DFT results

Ge₃Si₂C (I-4m2), (100) facet, H-terminated 7.4 Å slab by r²SCAN => slab thickness between the outermost non-H nuclei 5.716 Å, minimum interatomic distance excluding H atoms 1.990 Å
SnGe₃ (Imm2), (010) facet, H-terminated 20.5 Å slab by r²SCAN => slab thickness between the outermost non-H nuclei 18.03 Å, minimum interatomic distance excluding H atoms 2.460 Å
SnGe₂ (C2/m), (100) facet, H-terminated 12.6 Å slab by r²SCAN => slab thickness between the outermost non-H nuclei 10.37 Å, minimum interatomic distance excluding H atoms 2.441 Å
SiGe (P4₁22), (001) facet, H-terminated 9.7 Å slab by PBEsol => slab thickness between the outermost non-H nuclei 8.315 Å, minimum interatomic distance excluding H atoms 2.331 Å
GeSi₅ (R32), (0001) facet, H-terminated 12.7 Å slab by HSE06 => slab thickness between the outermost non-H nuclei 10.34 Å, minimum interatomic distance excluding H atoms 2.340 Å